DFT results

Compound & Space group & System & Functional & Remark & Result \\
\hline
cesium chromium fluoride Cs$_2$CrF$_4$ & I4/mmm, tetragonal & - & r2SCAN+rVV10 & not the ground state; doubtful & effective mass of electrons 2.93 m_0 \\
tungsten tantalum telluride WTa$_3$Te$_8$ & P$\bar{6}$m2, hexagonal & at 2 GPa & HSE06 hybrid DFT & - & calculated band-gap energy 0.0 eV \\